formula & symmetry & case & functional & result \\
\hline
Ba2 F6 Fe1 & Cmce & - & r2SCAN+U and HSE06 & clamped-ion dielectric permittivity ε(∞) 2.23; ionic dielectric constant ε_ion 6.35; optical index n 1.49; birefringence 0.008; below-gap reflectance 0.039; αel 11.3 Å³ per formula unit \\
perovskite SrIrO3 & - & - & DFT (r2SCAN) & elastic compliance S11 at 0 K 8.85 1/TPa; elastic compliance S22 at 0 K 4.61 1/TPa; elastic compliance S33 at 0 K 7.95 1/TPa; elastic compliance S12 at 0 K -1.55 1/TPa; elastic compliance S13 at 0 K -5.08 1/TPa; elastic compliance S23 at 0 K -1.37 1/TPa \\
C10H10LiNO3 & C2 & - & r2SCAN and r2SCAN+rVV10 & highest LO frequency of the IR-active modes 3192 cm-1 \\
PX-phase PbTiO3 & - & hole-type charge carriers & HSE06 with spin–orbit coupling & thermopower at 900 K for a doping level of 1e+18 cm⁻³ 747 uV/K; thermopower at 900 K for a doping level of 1e+19 cm⁻³ 549 uV/K; thermopower at 900 K for a doping level of 1e+20 cm⁻³ 356 uV/K; thermopower at 900 K for a doping level of 1e+21 cm⁻³ 188 uV/K \\
La2 O7 Si2 & P2_1/c & hole-type charge carriers & r2SCAN with spin–orbit coupling & thermopower at 900 K for a doping level of 1e+18 cm⁻³ 847 uV/K; thermopower at 900 K for a doping level of 1e+19 cm⁻³ 649 uV/K; thermopower at 900 K for a doping level of 1e+20 cm⁻³ 451 uV/K; thermopower at 900 K for a doping level of 1e+21 cm⁻³ 259 uV/K \\
α-NaMnO2 & - & at 300 K & r2SCAN+U & frequency at which the normalised accumulated lattice thermal conductivity reaches 50% 155 cm-1; frequency at which the normalised accumulated lattice thermal conductivity reaches 90% 338 cm-1 \\
AgAlCr4Se8 & F-43m & - & DFT (r2SCAN) & formation energy from the elements -0.8 eV per atom \\
La7 Ni16 & I-42m & - & DFT (r2SCAN) & λ 0.42; partial λ of the lowest three phonon branches relative to λ_tot 18 %; superconducting critical temperature Tc 0.26 K; anisotropic Tc 0.34 K; superconducting transition temperature from the McMillan formula 0.32 K; Allen–Dynes Tc 0.33 K \\
In2 S8 Zn5 & I-4m2 & at 600 K & DFT (r2SCAN) & median mean free path of heat-carrying phonons 75 nm; median group velocity of heat-carrying phonons 2.4 km s⁻¹; median heat-carrier lifetime 26 ps \\
Rb2MgH4 & Pnma & holes & HSE06 with spin–orbit coupling & thermopower at 900 K for a doping level of 1e+18 cm⁻³ 767 uV/K; thermopower at 900 K for a doping level of 1e+19 cm⁻³ 568 uV/K; thermopower at 900 K for a doping level of 1e+20 cm⁻³ 370 uV/K; thermopower at 900 K for a doping level of 1e+21 cm⁻³ 174 uV/K \\
Al3 N1 O3 & Pnma & - & hybrid DFT (HSE06) & clamped-ion dielectric permittivity ε(∞) 3.35; optical index n 1.83; birefringence 0.009; below-gap reflectance 0.086; αel 6.66 Å³ per formula unit \\
Co1 Fe4 Mg1 O8 & R3m & - & r2SCAN+U & first-neighbor distance r(Fe–O) 1.91 angstrom; first-neighbor distance r(Co–O) 1.95 angstrom; first-neighbor distance r(Mg–O) 2.05 angstrom \\